Computed values

At the PET-MAD-S 1.6 (machine-learned potential) level, cubic MoRu2Al (Fm-3m) shows an isotropic shear modulus μ (Hill approximation) of 86.28 GPa, an E_Hill of 228.9 GPa, a c11 of 324.1 GPa, a c12 of 167.8 GPa, a c44 of 92.13 GPa and a ν_H of 0.327.
According to MACE-MPA-0 (machine-learned potential), cubic PbZrO3 (Pm-3m) has an isotropic shear modulus μ (Hill approximation) of 73.65 GPa, an E_Hill of 191.6 GPa, a c11 of 296.2 GPa, a c12 of 92.46 GPa and a c44 of 59.13 GPa. In experiments on it, the C11 is 212.3 GPa (cubic perovskite, single crystal, paraelectric phase, about 151 K above the antiferroelectric transition, Brillouin light scattering) and the C44 is 71.3 GPa (cubic perovskite, single crystal, paraelectric phase, about 151 K above the antiferroelectric transition, Brillouin light scattering).